LDA on r2SCAN+rVV10 geometries run on a shorted capacitor of polar (Pca21) ZrO2 (001) between Mo(110) electrodes, 8 cation planes thick, bcc Mo strained to fit the film, abrupt single-domain model, polarization counted from cubic fluorite, with 1/2 O added for each outermost cation at its top interface, polarized toward the top interface (remark: not checked against measurements) finished: electric field across the film thickness (negative when opposing the polarisation) = -0.1 MV/cm
rev-vdW-DF2 with spin-orbit coupling run on bilayer of one H-WTe2 layer on one polar α-In2Se3-type Ga2S3 layer, 1×1 on 1×1 cells, the polar layer strained to fit, the polar layer's dipole towards H-WTe2, which lies on its fourfold side (remark: not checked against measurements) finished: valence-band maximum (VBM) at K vs. vacuum above the slab = -4.654 eV, fraction of the VBM state localized on layer 1 from the bottom = 0.00 %, fraction of the VBM state localized on layer 2 from the bottom = 100 %, conduction band minimum at K relative to the top vacuum level = -3.839 eV, CBM weight on layer 1 from the bottom = 0.00 %, CBM weight on layer 2 from the bottom = 100 %
DFT-r2SCAN run on O vacancy filled by one H in amorphous In-Hf-Zn oxide, In:Hf:Zn atomic ratio 3:1:2, q = -1, H–In = 1.85 and 2.03 Å, nearest O at 2.85 Å from H (remark: a learned potential made the glass; this method's wavenumbers just missed their lab check) finished: wavenumber of the stiffest harmonic H mode = 1441 cm-1, Bader charge of H = -0.48 e
DFT-HSE06 run on HfZrO4 (HZO) [Pc, no. 7], C replacing O adjacent to Sr replacing Hf, polar orthorhombic phase, Hf and Zr in alternate (001) planes, charge +1, spin 1/2, on the O site with 2 Hf and 2 Zr at a mean 2.19 Å, about C1 symmetry, nucleus: Hf with 6 O at 2.04 to 2.18 Å and 1 C at 2.36 Å, 2.36 Å from the atom with the most spin (remark: this charge is never the stable one; the isotropic part lacks core polarization) finished: ¹⁷⁷Hf HFC principal value A_ii (lowest in magnitude) = 1.14 MHz, hafnium-177 hyperfine interaction tensor eigenvalue with the middle absolute value = -1.50 MHz, largest-magnitude principal value of the ¹⁷⁷Hf hyperfine tensor = 12.0 MHz
r2SCAN+rVV10 run on bare Rh(111) surface, band of the Ni-C stretch of C bonded to Ni and O (one mode per cell) at the reacting site after the step Ni(CO)4 → Ni(CO)3* + CO*, slab model with a cell area of 1.0 nm² (remark: not checked against measurements; the product may have lower forms) finished: IR intensity per cell from the dynamic dipole normal to the surface = 14 km/mol
DFT-HSE06 run on near-interfacial V_N (Cl added) in Si2N2O/Si(001), d_int = 0.2 Å (in Si, from interface #1) (remark: one site in one model; the defect moves or rebonds away from this site; not checked against measurements) finished: passivation reaction energy referenced to molecular Cl2 (E_F at Si mid-gap, negative = exothermic) = -0.67 eV, ΔE_pass (from HCl, 1/2 H2 released, E_F at Si midgap, negative if exothermic) = 0.31 eV
LAK on r2SCAN geometries run on a-InGaZnO (In:Ga:Zn = 5:1:6), H atom (neighbours In at 1.78 Å (which has 4 O); nearest O at 2.45 and 2.47 Å) at an O vacancy with one H 2.7 Å away (charge 0; as H on metal; the missing O was bonded to 2 In and 2 Zn; the metals nearest to the vacant site are In at 2.0 Å, Zn at 2.0 Å, In at 2.2 Å, Zn at 2.7 Å and Ga at 3.6 Å) (remark: a learned potential made the glass; this form is never the stable one in HSE06) finished: s-orbital spin population in the atom's PAW sphere = 0.016 electrons
r2SCAN with HSE06 band edges + a polaron self-interaction correction run on rhombohedral lanthanum aluminate [R-3c, no. 167], Li replacing La, under the most favourable growth conditions for the dopant, Δμ_Li = -2.97 eV and Δμ_La = -8.05 eV relative to the elemental phases (remark: not checked against measurements) finished: formation energy at the VBM for charge state -1 = 4.70 eV
RPBE//r2SCAN+rVV10 run on hydroxylated HfO2 (monoclinic) (-111), 2.3 terminal + 2.3 bridging OH/nm^2, reaction O-H* + Cu(hfac)(vtms) → O-Cu(vtms)* + Hhfac (first ligand exchange; vtms = vinyltrimethylsilane), 1.31 nm² simulation cell (remark: r2SCAN+rVV10 missed its lab check on barriers; a higher saddle may lie on the way; a lower path may exist) finished: relative energy of the transition state (zero = separated reactants) = 2.61 eV, reverse barrier height with respect to the products in their adsorbed state = 0.07 eV
rev-vdW-DF2 run on Ru(CO)5 adsorbed on Al-terminated RuAl(100) precovered with 5.0 C2H5 per nm², 1.61 nm² cell (remark: this method missed its lab check on clean surfaces) finished: E_ads (negative if bound) = -0.69 eV, E_ads − E_ads(clean surface), positive if weaker = 1.48 eV
r2SCAN ΔSCF run on α-alumina [R-3c, no. 167], Ca replacing Al adjacent to N replacing O, charge 0, atom: Al with 5 O at 1.77 to 2.16 Å and 1 N at 1.90 Å, 1.9 Å from the defect (remark: such values missed their lab check, which had only other elements) finished: change in aluminum 2p binding energy from its perfect-crystal value = -0.21 eV, Al 2p initial-state CLS vs. defect-free bulk = -0.17 eV, ΔE_B(Al 2p) due to final-state effects (vs. the pristine host) = -0.04 eV
G0W0@ωB97X-D3(BJ)//ωB97X-D3(BJ) run on gaseous Zn(OAc), name: (acetato)zinc (remark: not checked against measurements) finished: ionisation energy of occupied level 1, counted from the highest, degenerate levels grouped = 8.2 eV, ionisation energy of occupied level 2, counted from the highest, degenerate levels grouped = 10.6 eV, ionisation energy of occupied level 3, counted from the highest, degenerate levels grouped = 10.9 eV, ionisation energy of occupied level 4, counted from the highest, degenerate levels grouped = 11.2 eV, ionisation energy of occupied level 5, counted from the highest, degenerate levels grouped = 11.9 eV, ionisation energy of occupied level 6, counted from the highest, degenerate levels grouped = 12.4 eV